{"compound": "the gas-phase dissociation 4-NCC6H4NH2 → C7H5N2 (SMILES N#Cc1ccc([NH])cc1) + H", "system": "parent molecule: 4-aminobenzonitrile", "method": "PBE0-D3(BJ)//ωB97X-D3(BJ)", "remark": "not checked against measurements", "BDE at 0 K [eV]": 3.89}
{"compound": "the gas-phase dissociation Pd(allyl)(OH) → Pd(allyl) + OH", "method": "PBE0-D3(BJ)//ωB97X-D3(BJ)", "remark": "not checked against measurements", "BDE at 0 K [eV]": 3.29}
{"compound": "gas-phase dissociation GaMe(NCO) → GaMe + NCO", "method": "r2SCAN-D4//ωB97X-D3(BJ)", "remark": "not checked against measurements", "BDE at 0 K [eV]": 3.02}
{"compound": "cleavage of the SiHFI–Cl bond in gas-phase SiHFClI", "method": "CCSD(T)//ωB97X-D3(BJ)", "remark": "not checked against measurements", "BDE at 0 K [eV]": 4.74}
{"compound": "gas-phase dissociation MoPhF5 → MoF5 + Ph", "method": "ωB97M-V//ωB97X-D3(BJ)", "remark": "not checked against measurements", "BDE at 0 K [eV]": 1.32}
{"compound": "the gas-phase dissociation GaCl(NH3) → Ga(NH3) + Cl", "method": "PBE0-D3(BJ)//ωB97X-D3(BJ)", "remark": "not checked against measurements", "BDE at 0 K [eV]": 4.74}
{"compound": "the gas-phase dissociation PFCl → PF + Cl", "method": "r2SCAN-D4//ωB97X-D3(BJ)", "remark": "not checked against measurements", "BDE at 0 K [eV]": 3.58}
{"compound": "the gas-phase dissociation SiH2(NMe2) → SiH(NMe2) + H", "method": "r2SCAN-D4//ωB97X-D3(BJ)", "remark": "not checked against measurements", "BDE at 0 K [eV]": 2.35}
{"compound": "cleavage of the SiF3–NH2 bond in gas-phase SiF3(NH2)", "method": "r2SCAN-D4//ωB97X-D3(BJ)", "remark": "not checked against measurements", "BDE at 0 K [eV]": 4.80}
{"compound": "gas-phase dissociation Mo(MeCp) → Mo + MeCp", "method": "CCSD(T)//ωB97X-D3(BJ)", "remark": "not checked against measurements", "BDE at 0 K [eV]": 2.28}
{"compound": "gas-phase dissociation InMe2(OSiMe3) → InMe2 + OSiMe3", "method": "B2GP-PLYP-D3(BJ)//ωB97X-D3(BJ)", "remark": "not checked against measurements", "BDE at 0 K [eV]": 4.31}
{"compound": "gas-phase dissociation RhMeCl → RhMe + Cl", "method": "PBE0-D3(BJ)//ωB97X-D3(BJ)", "remark": "not checked against measurements; a ground state's spin is unsure", "BDE at 0 K [eV]": 3.31}
{"compound": "cleavage of the BaF–F bond in gas-phase BaF2", "method": "CCSD(T)//ωB97X-D3(BJ)", "remark": "not checked against measurements", "BDE at 0 K [eV]": 6.00}
{"compound": "the gas-phase dissociation CBr3I → CBr3 + I", "method": "r2SCAN-D4//ωB97X-D3(BJ)", "remark": "not checked against measurements", "BDE at 0 K [eV]": 1.44}
{"compound": "the gas-phase dissociation Rh(Me-amd)(cod) → Rh(cod) + Me-amd", "system": "Me-amd: N,N'-dimethylacetamidinato, cod: 1,5-cyclooctadiene", "method": "r2SCAN-D4//ωB97X-D3(BJ)", "remark": "not checked against measurements", "BDE at 0 K [eV]": 3.81}
{"compound": "the gas-phase dissociation AlOCl → AlCl + O", "method": "r2SCAN-D4//ωB97X-D3(BJ)", "remark": "not checked against measurements", "BDE at 0 K [eV]": 4.55}
{"compound": "cleavage of the NiH–O bond in gas-phase Ni(O)H", "method": "ωB97M-V//ωB97X-D3(BJ)", "remark": "not checked against measurements; a ground state's spin is unsure", "BDE at 0 K [eV]": 2.85}
{"compound": "the gas-phase dissociation H2O → OH + H", "method": "CCSD(T)//ωB97X-D3(BJ)", "remark": "not checked against measurements", "BDE at 0 K [eV]": 5.04}
{"compound": "the gas-phase dissociation RuH2(PF3)4 → RuH(PF3)4 + H", "method": "ωB97M-V//ωB97X-D3(BJ)", "remark": "not checked against measurements", "BDE at 0 K [eV]": 3.26}
{"compound": "the gas-phase dissociation SiBr(NMe2) → SiBr + NMe2", "method": "PBE0-D3(BJ)//ωB97X-D3(BJ)", "remark": "not checked against measurements", "BDE at 0 K [eV]": 3.85}
{"compound": "gas-phase dissociation MoO2(NEtMe) → MoO2 + NEtMe", "method": "PBE0-D3(BJ)//ωB97X-D3(BJ)", "remark": "not checked against measurements", "BDE at 0 K [eV]": 3.80}
{"compound": "cleavage of the MnH(CO)2–CO bond in gas-phase MnH(CO)3", "method": "CCSD(T)//ωB97X-D3(BJ)", "remark": "not checked against measurements; some of this molecule's thresholds have a large triples correction; a ground state's spin is unsure; spin-contaminated", "BDE at 0 K [eV]": 1.05}
{"compound": "cleavage of the AlCl2–H bond in gas-phase AlHCl2", "method": "PBE0-D3(BJ)//ωB97X-D3(BJ)", "remark": "not checked against measurements", "BDE at 0 K [eV]": 3.35}
{"compound": "reaction Mo(CO)(g) → Mo(g) + CO(g)", "method": "B2GP-PLYP-D3(BJ)//ωB97X-D3(BJ)", "remark": "not checked against measurements", "BDE at 0 K [eV]": 0.44}